DFT results

## NiCuAl₂ [P4/mmm]
revPBE results
mean density of states in a window of roughly ±0.2 eV centred on EF: 0.235 states/eV per atom

## FeCoSeTe [Pmm2], free-standing 2D crystal, 2-layer-thick film
rev-vdW-DF2 results
remark: doubtful
mean density of states in a window of roughly ±0.2 eV centred on EF: 0.543 states/eV per atom

## MoSi₂C₃ (010) [Imm2], film thickness 4.8 Å
DFT (LDA) results
mean density of states in a window of roughly ±0.2 eV centred on EF: 0.156 states/eV per atom

## cobalt (110) [Fm3̄m], film thickness 6.1 Å
DFT (LDA) results
mean density of states in a window of roughly ±0.2 eV centred on EF: 1.218 states/eV per atom
spin polarization near EF: -74.00 %
largest on-site spin moment: 1.802 μ_B

## CdI2-type iron(II) bromide [P3̄m1], free-standing 2D crystal, 1-layer-thick film
DFT-r2SCAN results
mean density of states in a window of roughly ±0.2 eV centred on EF: 0.816 states/eV per atom
spin polarization near EF: -100 %
largest on-site spin moment: 3.578 μ_B

## W₂GeSi₃ (010) [Amm2], film thickness 4.6 Å
DFT-PBEsol results
remark: doubtful
mean density of states in a window of roughly ±0.2 eV centred on EF: 0.784 states/eV per atom

## cobalt monoboride (100) [Pnma], film thickness 12.7 Å
rVV10 results
remark: doubtful
mean density of states in a window of roughly ±0.2 eV centred on EF: 0.509 states/eV per atom

## beta-zirconium monosilicide (010) [Cmcm], film thickness 9.9 Å
DFT-PBE results
mean density of states in a window of roughly ±0.2 eV centred on EF: 0.915 states/eV per atom